Computed values

[ωB97M-V/SMD//B3LYP-D4] HF attack on a GeH2(SiH3)-OH cluster representing SiGe with Ge–O bond rupture in aqueous medium, extra explicit waters: 3, etchant: 1 M, mechanism: associative (remark: this method missed its lab check): Gibbs energy barrier at 25 °C (largest rise from the reactants or any minimum reached first) = 63.8 kJ/mol, log10 of the Eyring rate per bond in s⁻¹ (25 °C, 1 mol/L of etchant) = 1.6, log10 of the second-order Eyring rate constant per bond in L mol⁻¹ s⁻¹ (25 °C, dilute limit) = 1.6
[r2SCAN-D4/SMD//B3LYP-D4] aqueous-phase Si–N bond cleavage by H2O, assisted by H3PO4, at the Si(OH)2-NH linkage of the ring Si(OH)2NH(SiH2NH)3 (cluster model of silicon nitride), extra explicit waters: 3, etchant: 1 M, mechanism: associative (remark: this method missed its lab check): Gibbs energy of the reactant complex relative to the separated reactants (25 °C) = 19.7 kJ/mol, Gibbs energy of the first transition state relative to the separated reactants (Si-O forms, 25 °C) = 46.5 kJ/mol, Gibbs energy of the first intermediate relative to the separated reactants (adduct, 25 °C) = 32.4 kJ/mol, Gibbs energy of the second transition state relative to the separated reactants (H transfer, 25 °C) = 45.0 kJ/mol, Gibbs energy of the second intermediate relative to the separated reactants (adduct, 25 °C) = 31.7 kJ/mol, Gibbs energy of the third transition state relative to the separated reactants (Si-N breaks, 25 °C) = 39.6 kJ/mol